Calculated properties

compound  space group  case  method  remark  result  observed
InGaSSe  -  sheet  HSE  -  CBM depth below vacuum 3.79 eV  -
CsCl-type RbI  No. 221  -  GGA-PBE  -  static dielectric constant ε_0 9.6  RbI (NaCl type, Fm-3m): static permittivity = 5
rhombohedral Bi  R-3m  -  r²SCAN  doubtful: it includes the strain energy of another functional's geometry  structural energy difference relative to the Pm3̄m form -77.60 meV atom⁻¹  -
TiNiGe₂Si₂  No. 22  -  GGA-PBEsol  -  DOS within ~0.2 eV of E_F 0.611 states/eV per atom  -
AlB3N2P2  P3m1  at 1 GPa  GGA-PBE  -  V/N 10.0 Å³ per atom  -
LaSnAlTiO₆  No. 216  -1.2% uniaxial strain along [001]  GGA-PBEsol  -  V/N 11.3 Å³ per atom  -
SnGe₇C₄  No. 156  -  PET-MAD-S 1.6 (machine-learned potential)  -  enthalpy of formation 0.59 eV atom⁻¹  -
Mg₂OsH₆  No. 225  +1% biaxial strain in the (111) plane  GGA-PBEsol  -  lattice constant a 6.645 Å; ρ_calc 5.544 g/cm³; mean nearest-neighbor separation 1.839 Å; shortest H–neighbor distance in the first coordination shell 1.696 Å; longest H bond length in the first coordination shell 1.696 Å; lattice strain Δd/d_0 of the (111) planes -0.549 %  unstrained Mg2OsH6 (K2PtCl6 type, Fm-3m): a = 6.683 Å (powder, X-ray and neutron diffraction)